BaSrIn2O5 (Cc), neutral vacancy on the In sublattice (V_In) (6-fold site), calculated in a cell of 36 atoms by PBE -> theoretical HOMO-LUMO energy gap ΔEHL 0.000 eV
Bi2TeSe (P3m1) by PBE+D3(BJ) -> theoretical HOMO-LUMO energy gap ΔEHL 0.142 eV
Si (R-3m), neutral Cu interstitial, under +1% of biaxial strain in the (111) plane, 32-atom cell by PBEsol -> theoretical HOMO-LUMO energy gap ΔEHL 0.000 eV
Sn5GeSi10 (P2) by WC -> theoretical HOMO-LUMO energy gap ΔEHL 0.030 eV
Ca2Mg4AsN3 (P1), Na incorporated on the Ca sublattice (Na_Ca) (5-fold site), 1 out of 6 by PBE -> theoretical HOMO-LUMO energy gap ΔEHL 0.000 eV
WMoS4 (P-6m2), neutral Mo interstitial (Mo_i), calculated in a cell of 24 atoms by PBE+D3(BJ) (remark: doubtful: the moment doesn't fit the electron count, so bands are partly filled on this k-mesh) -> theoretical HOMO-LUMO energy gap ΔEHL 0.000 eV
In2GaAl2As5 (Cm), Si substituting for As (next to 1 Al and 3 In), 1 in 15 by revPBE -> theoretical HOMO-LUMO energy gap ΔEHL 0.000 eV
Ge2Si (P3m1), Sb incorporated on the Ge sublattice (Sb_Ge) (site 3 of 8), 12.5% Sb doping by r2SCAN -> theoretical HOMO-LUMO energy gap ΔEHL 0.000 eV
Ga5AlP6 (Pm), neutral Ga interstitial (Ga_i), calculated in a cell of 24 atoms by PBE -> theoretical HOMO-LUMO energy gap ΔEHL 0.000 eV
In3GaAlSb5 (R3m), Pb incorporated on the In sublattice (Pb_In) (site 2 of 3), 1 out of 12 by r²SCAN+rVV10 -> theoretical HOMO-LUMO energy gap ΔEHL 0.000 eV
Ga2Al3As4Sb (R3m), Si incorporated on the Al sublattice (Si_Al) (site 1 of 3), 1 out of 12 by PBE+D3(BJ) -> theoretical HOMO-LUMO energy gap ΔEHL 0.000 eV
Ga4Te3S (P3m1), As incorporated on the Te sublattice (As_Te) (site 3 of 3), 16.7% As doping by optB86b-vdW -> theoretical HOMO-LUMO energy gap ΔEHL 0.000 eV
graphite (C) (P63/mmc), neutral C interstitial (C_i), calculated in a cell of 48 atoms by LDA -> theoretical HOMO-LUMO energy gap ΔEHL 0.000 eV
Mo4S4SeTe3 (Pm), neutral vacancy on the Te sublattice (V_Te) (site 3 of 3), calculated in a cell of 24 atoms by LDA -> theoretical HOMO-LUMO energy gap ΔEHL 0.123 eV
GeSi5 (I-4m2), B substituting for Si (site 1 of 3), 1 in 25 by PBE -> theoretical HOMO-LUMO energy gap ΔEHL 0.000 eV
ZnGeCSe (I212121), neutral Cu interstitial (Cu_i), calculated in a cell of 32 atoms by PW91 -> theoretical HOMO-LUMO energy gap ΔEHL 0.000 eV